ThHf2O6 (C2/c); HSE06 (remark: without LO-TO splitting); highest-frequency Γ mode without LO–TO splitting 765 cm-1
Tl3NbS4 (110) (I-43m); r2SCAN+rVV10; surface formation energy 0.26 J/m^2
Y2Zr2O7 (Fd-3m), (110) surface; PBEsol; surface formation energy 1.23 J/m^2
SrCa2CdO4 (I4/mmm); HSE06; volume 14.4 Å³ per atom
Nb9Ni11Sn11 (C2); r2SCAN; G 71 GPa; Young's modulus (Y) 183 GPa
HfTiMo (P3m1); r2SCAN; mass per unit volume 9.99 g/cm3; E_compound − E_competing phases 85 meV per atom; cohesive energy (E_coh) 5.57 eV/atom; total DOS at the Fermi energy 0.86 per eV per atom
TmRu (210) (Pm-3m); r2SCAN; surface formation energy 2.01 J/m^2
Nd2Cu2O5 (Pbam); r2SCAN; ΔEf -2.34 eV/atom
GdBi3O6 (P-4); HSE06; calculated electronic band gap 3.45 eV
In2Si2O7 (C2/m), (20-1) surface; r2SCAN; surface formation energy 1.25 J/m^2
ScTi3C3N (P4/nmm); r2SCAN; mass per unit volume 4.74 g/cm3; E_compound − E_competing phases 32 meV per atom; cohesive energy (E_coh) 6.96 eV/atom; total DOS at the Fermi energy 0.12 per eV per atom
AgAlSeS (I212121); r2SCAN+rVV10; mass per unit volume 4.54 g/cm3; E_compound − E_competing phases 4 meV per atom; cohesive energy (E_coh) 3.97 eV/atom
Hf4ReMnIr2 (R-3m); r2SCAN; net magnetization 0.00 μB/atom
Mo2O4(AsO4)F (P-421m); HSE06+D3; calculated electronic band gap 4.13 eV
Ti2CuAl3 (R-3m), (12-32) surface; r2SCAN; surface formation energy 1.95 J/m^2
Cs2Pt3 (R-3m); r2SCAN (remark: the magnetic order is undecided); net magnetization 0.00 μB/atom
MgAs2O6 (0001) (P-31m); r2SCAN; surface formation energy 1.07 J/m^2
PbMg15Te16 (P-4m2); r2SCAN; mass per unit volume 3.92 g/cm3; E_compound − E_competing phases 26 meV per atom; cohesive energy (E_coh) 3.03 eV/atom
Ni2Ga3Sb (R3m); r2SCAN; G 42 GPa; Young's modulus (Y) 113 GPa
ordered Rb0.5Li0.5O (C2/m); r2SCAN; net magnetization 0.00 μB/atom
MgHfAs2 (R-3m); the RPA on formation and cohesion (on r2SCAN's orbitals) (remark: from grey As); ACFDT-RPA formation energy -0.85 eV/atom
Ti2GaGe3 (111) (Pmma); r2SCAN; work function φ 4.30 eV
NdTiSbO6 (P-1), H interstitial; a hydrogen-like model (on r2SCAN's band mass) (remark: a hydrogen-like estimate; 4f levels left out); HSE06 donor charge transition level below the conduction band minimum 0.03 eV; min(ET − EV, EC − ET) for the deepest defect level in HSE06 0.03 eV
ZnBeS2 (Pmn21); QSGW; Eg^dir (QSGW) 5.05 eV